Calculated properties

Crystal & Space group & Case & Functional & Remark & Result \\
\hline
BiIn3S4 & Cc & holes & HSE06 with spin–orbit coupling & - & Seebeck coefficient at 300 K (doping 1e+18 per cm³) 541 μV/K; Seebeck coefficient at 300 K (doping 1e+19 per cm³) 347 μV/K; Seebeck coefficient at 300 K (doping 1e+20 per cm³) 181 μV/K; Seebeck coefficient at 300 K (doping 1e+21 per cm³) 65 μV/K \\
CdP2 & Pna21 & at 300 K & r2SCAN meta-GGA & - & cubic forces at classical thermal displacements percent of harmonic 18; four phonon percent of heat carrying phonons scattering 9; tunnelling percent of conductivity 1 \\
MgAuO2 & Cmmm & holes & r2SCAN with spin–orbit coupling & The undoped crystal's own electrons and holes change the coefficient by 10 μV/K or more up to 10²⁰ per cm³ at 300 K, up to 10²⁰ at 600 K and up to 10²¹ at 900 K, and the second set's often at heavier doping and lower temperature too. Those values, of which some even have their sign reversed, hang on the overlap, and on giving electrons and holes the same relaxation time. r2SCAN can close a real gap. HSE06 gives these bands a gap of 0.37 eV & Seebeck coefficient at 900 K (doping 1e+18 per cm³) 27 μV/K; Seebeck coefficient at 900 K (doping 1e+19 per cm³) 28 μV/K; Seebeck coefficient at 900 K (doping 1e+20 per cm³) 33 μV/K; Seebeck coefficient at 900 K (doping 1e+21 per cm³) 65 μV/K \\
B8O & Cm & - & r2SCAN meta-GGA & - & highest phonon frequency 1176 cm-1; mean phonon frequency 740 cm-1; Debye temperature of the mean phonon frequency 1420 K; widest phonon gap 73 cm-1; zero point energy 137.6 meV/atom; isochoric specific heat at 298 K 0.904 J/(g K) \\